First-principles data

Q: What does r2SCAN with HSE06 band edges give for a F interstitial defect (Fᵢ) in tetragonal TiPbO₃ (remark: a lower state may be missing; a further charge may be stable)?
A: The lowest stable charge state is -1 e.